Within transition-state theory on r2SCAN+rVV10, the reaction O-H* + Mo(NtBu)2(NMe2)2 → O-Mo(NtBu)2(NMe2)* + HNMe2 (Mo(NtBu)2(NMe2)2 = bis(tert-butylimido)bis(dimethylamido)molybdenum) on methylated amorphous SiO2 with 2.8 Si-CH3/nm² and 1.4 OH/nm² (model of SiOCH) (1.45 nm² cell, gas at 10 Pa) (remark: this method missed its lab check on sticking probabilities; one patch of a glass that a learned potential made; the slab may have a lower form) is found to have a log10 of the net rate per site in s⁻¹, ignoring competing reactions (150 °C) of 4.1, a log10 of the net rate per site in s⁻¹, ignoring competing reactions (250 °C) of 3.9, a log10 of the net rate per site in s⁻¹, ignoring competing reactions (350 °C) of 3.0 and a log10 of the net rate per site in s⁻¹, ignoring competing reactions (450 °C) of 2.1. The reaction [C7H5O2]* + Ru(tmm)(CO)3 → [C7H5O2]Ru(tmm)(CO)2* + CO (Ru(tmm)(CO)3 = tricarbonyl(trimethylenemethane)ruthenium) at a full inhibitor layer of benzoic acid (bound by PhCOOH + NH2* → C7H5O2* + NH3; 4.3 per nm²), less one molecule per cell, on non-crystalline Si3N4 with 4.3 surface NH2 and 4.3 surface NH per square nanometer (1.16 nm² cell, gas at 10 Pa) was studied in transition-state theory on ωB97M-V//r2SCAN+rVV10 (remark: not checked against measurements; its edge-sharing tetrahedra may be unusually reactive; one patch of a glass that a learned potential made; the slab has a lower form; with estimated vibrations), where its log10 of the net rate per site in s⁻¹, ignoring competing reactions (150 °C) equals -13.3, its log10 of the net rate per site in s⁻¹, ignoring competing reactions (250 °C) equals -10.8 and its log10 of the net rate per site in s⁻¹, ignoring competing reactions (350 °C) equals -9.1.